* OH-terminated α-Al$_{2}$O$_{3}$(0001) with 15.3 bridging OH nm⁻², band of the O-H stretch of OH bonded to two Al (the lower in wavenumber of 2 such; 7 modes per cell), 1.4 nm² per periodic cell: PBEsol (remark: not checked against measurements; rough, from few k-points) IR intensity per cell summed over both in-plane directions 180 km/mol